Calculated properties

Compound	Functional	Remark	Migration barrier of the interstitial N (along [-111]) [eV]	Migration barrier of the interstitial N (along [1-45]) [eV]
N diffusing along the Σ7 (321) grain boundary with symmetric tilt about [-111] in face-centred cubic Rh	GGA-PBEsol	the same calculation in r2SCAN missed its lab check	0.73	0.85